Calculations on CaNi6Sn6 (space group Immm, orthorhombic) with r²SCAN yield a wavelength (dip in reflectance) of 530 nm and a reflectance (dip in reflectance) of 46 %.
With r²SCAN, we obtain for Y4PTeS2 (space group P2/m, monoclinic) a wavelength (dip in reflectance) of 470 nm and a reflectance (dip in reflectance) of 20 %.
With r²SCAN, we obtain for Ru2PdAl3 (space group P4/mmm) a wavelength (dip in reflectance) of 640 nm and a reflectance (dip in reflectance) of 36 %.
Calculations on Bi2Rh2O7 pyrochlore with r²SCAN yield a wavelength (dip in reflectance) of 650 nm and a reflectance (dip in reflectance) of 13 %.
With r²SCAN, we obtain for Ni3ZnN (space group Pm-3m) a wavelength (dip in reflectance) of 490 nm and a reflectance (dip in reflectance) of 27 %.
Calculations on Hf3ZrPd2 (space group P4mm) with r²SCAN yield a wavelength (dip in reflectance) of 420 nm and a reflectance (dip in reflectance) of 53 %.
With r²SCAN, we obtain for Sr2Pt4AuAs3 (space group P-4m2, tetragonal) a wavelength (dip in reflectance) of 670 nm and a reflectance (dip in reflectance) of 45 %.
With r²SCAN, we obtain for Hf2CrRh (space group P4/mmm, tetragonal) a wavelength (dip in reflectance) of 440 nm and a reflectance (dip in reflectance) of 45 %.
Calculations on Ca3Cd2Ga (space group P-3m1, trigonal) with r²SCAN yield a wavelength (dip in reflectance) of 550 nm and a reflectance (dip in reflectance) of 50 %.
Calculations on YbGa4 (space group C2/m, monoclinic) with r²SCAN yield a wavelength (dip in reflectance) of 650 nm and a reflectance (dip in reflectance) of 58 %.
With r²SCAN, we obtain for SrPdO2 (space group Cmme) a wavelength (dip in reflectance) of 530 nm and a reflectance (dip in reflectance) of 16 %.
Calculations on MnIr3 (space group Pm-3m, cubic) with r²SCAN yield a wavelength (dip in reflectance) of 560 nm and a reflectance (dip in reflectance) of 66 %.
Calculations on MnFeIrGa (space group F-43m, cubic) with r²SCAN yield a wavelength (dip in reflectance) of 510 nm and a reflectance (dip in reflectance) of 48 %.
Calculations on Ca2Au3Zn5 (space group P-4m2) with r²SCAN yield a wavelength (dip in reflectance) of 660 nm and a reflectance (dip in reflectance) of 71 %.
Calculations on Hf2CN (space group P4/mmm, tetragonal) with r²SCAN yield a wavelength (dip in reflectance) of 470 nm and a reflectance (dip in reflectance) of 19 %.
With r²SCAN, we obtain for Y3RhPtIn3Ge (space group P-6, hexagonal) a wavelength (dip in reflectance) of 420 nm and a reflectance (dip in reflectance) of 44 %.
Calculations on LaCuSiN (space group P4/nmm, tetragonal) with r²SCAN yield a wavelength (dip in reflectance) of 500 nm and a reflectance (dip in reflectance) of 28 %.
With r²SCAN, we obtain for TiNiSi-type LaPtSn a wavelength (dip in reflectance) of 620 nm and a reflectance (dip in reflectance) of 40 %.
Calculations on SrLa2Ni (space group R3m, rhombohedral) with r²SCAN yield a wavelength (dip in reflectance) of 460 nm and a reflectance (dip in reflectance) of 46 %.
Calculations on Sc2AuGa2 (space group P4/mbm) with r²SCAN yield a wavelength (dip in reflectance) of 580 nm and a reflectance (dip in reflectance) of 46 %.
With r²SCAN, we obtain for ZrNi2Ga5 (space group I4/mmm) a wavelength (dip in reflectance) of 400 nm and a reflectance (dip in reflectance) of 49 %.
With r2SCAN+rVV10, we obtain for La4GaTeSe2 (space group P2/m) a wavelength (dip in reflectance) of 410 nm and a reflectance (dip in reflectance) of 20 %.
Calculations on ScRuGa (space group P-62m, hexagonal) with r²SCAN yield a wavelength (dip in reflectance) of 490 nm and a reflectance (dip in reflectance) of 49 %.
Calculations on Li2Sn (space group Cmcm, orthorhombic) with r²SCAN yield a wavelength (dip in reflectance) of 430 nm and a reflectance (dip in reflectance) of 55 %.
Calculations on NiFeCr4S8 (space group F-43m, cubic) with r²SCAN yield a wavelength (dip in reflectance) of 390 nm and a reflectance (dip in reflectance) of 29 %.
Calculations on YPt2Si2 (space group P4/nmm, tetragonal) with r²SCAN yield a wavelength (dip in reflectance) of 460 nm and a reflectance (dip in reflectance) of 35 %.
With r²SCAN, we obtain for BaPdGaSn (space group R3m) a wavelength (dip in reflectance) of 510 nm and a reflectance (dip in reflectance) of 35 %.
Calculations on VCrRuAl (space group F-43m, cubic) with r²SCAN yield a wavelength (dip in reflectance) of 510 nm and a reflectance (dip in reflectance) of 49 %.
Calculations on Ti3Mo2Ga (space group Cmmm, orthorhombic) with r²SCAN yield a wavelength (dip in reflectance) of 420 nm and a reflectance (dip in reflectance) of 52 %.
Calculations on Ti6RhAs2 (space group P-62m) with r²SCAN yield a wavelength (dip in reflectance) of 430 nm and a reflectance (dip in reflectance) of 49 %.
With r2SCAN+rVV10, we obtain for DyPo (space group Fm-3m, cubic) a wavelength (dip in reflectance) of 510 nm and a reflectance (dip in reflectance) of 14 %.
With r²SCAN, we obtain for La2YMg5 (space group I4/mmm, tetragonal) a wavelength (dip in reflectance) of 740 nm and a reflectance (dip in reflectance) of 59 %.